compound & symmetry & case & method & remark & result & experiment \\
\hline
CoPt2Ni3 & Cm & - & hybrid DFT (HSE06) & - & net magnetic moment 0.9 μB/atom & - \\
tetragonal NpGe₃ & P4/mmm & - & hybrid DFT (HSE06) & - & density of states within about 0.4 eV of the Fermi level 0.408 states/eV per atom; largest spin moment on one atom 3.386 μB & - \\
CrMn3S6 & R-3 & Zn substituting for Mn (site 2 of 2), 1 in 9 & PBEsol+DMFT & - & largest lasting moment of a d shell in the paramagnet 4.153 μB; largest instantaneous moment of a d shell 4.246 μB & - \\
tetragonal HfTaC₂ & P4/nmm & - & DFT (r2SCAN) & - & lattice constant a 3.217 Å; lattice constant c 9.076 Å; density 13.56 g/cm³; mean distance to the nearest neighbour 2.229 Å; shortest distance between two atoms 2.204 Å & Ta0.5Hf0.5C (alloy, rock salt, Fm-3m): density = 13.6 g/cm³ (X-ray diffraction) \\
orthorhombic Be₄ZnCd₃S₂Te₆ & Fmm2 & - & hybrid DFT (HSE06) & - & volume 25 Å³/atom & - \\
monoclinic HfZrS₄ & Cm & - & rev-vdW-DF2 & - & volume 22 Å³/atom & - \\
NbTe2 & P-6m2 & - & r²SCAN+D3(BJ) & - & formation energy -0.5 eV/atom & - \\
(100) tetragonal CaCoNiGe₂ surface & I-4m2 & 7.9-Å-thick slab & DFT (r2SCAN) & - & mean distance to the nearest neighbour 2.430 Å; distance between the film's outermost nuclei 6.429 Å; shortest distance between two atoms 2.269 Å & - \\
Fe5Al8 & I-43m & As substituting for Al (12-fold site), 1 in 16 & hybrid DFT (HSE06) & - & density of states within about 0.4 eV of the Fermi level 0.276 states/eV per atom; spin polarisation near the Fermi level -9.54 %; net spin moment of the cell 23.4 μB; largest spin moment on one atom 2.863 μB & - \\
(010) orthorhombic CdZnS₂ surface & Pmc2₁ & 20.6-Å-thick slab & BEEF-vdW & - & ionization energy 6.1 eV & - \\
MnFe2Al & I4/mmm & Mg substituting for Mn, 1 in 8 & DFT (PBEsol) & doubtful: the moment doesn't fit the electron count, so bands are partly filled on this k-mesh & net spin moment of the cell 0.617 μB; largest spin moment on one atom 2.174 μB & - \\
L12 CrPt₃ & - & Bi substituting for Cr, 1-in-8 replacement & DFT (PBEsol) & - & lattice constant a 3.896 Å; mean distance from the doped site to its 12 nearest neighbours 2.843 Å; change in volume per atom 2.635 % & - \\
trigonal V₂WMoS₈ & P3m1 & neutral interstitial vanadium, 36-atom cell, chemical potentials of the pure elements & DFT (r2SCAN) & doubtful: it includes the strain energy of another functional's geometry & formation energy -1.0 eV & - \\
GaBiO4 & Cmmm & - & DFT (r2SCAN) & - & shear modulus (Hill average) 82.57 GPa; Young's modulus (Hill average) 215.1 GPa; Poisson's ratio (Hill average) 0.302; longitudinal speed of sound in a polycrystal 6.029 km/s; transverse speed of sound in a polycrystal 3.208 km/s; elastic Debye temperature 468.5 K & - \\
rhombohedral CaCu₃ & R-3m & - & PET-MAD-S 1.6 (machine-learned potential) & - & elastic constant C44 18.13 GPa; Poisson's ratio (Hill average) 0.290; longitudinal speed of sound in a polycrystal 4.471 km/s; transverse speed of sound in a polycrystal 2.430 km/s; elastic Debye temperature 308.4 K & - \\
(11-20) trigonal MoRhCo₂ surface & P3m1 & 5.3-Å-thick slab & DFT (PBEsol) & - & density of states within about 0.2 eV of the Fermi level 1.278 states/eV per atom; spin polarisation near the Fermi level -32.29 %; largest spin moment on one atom 1.922 μB & - \\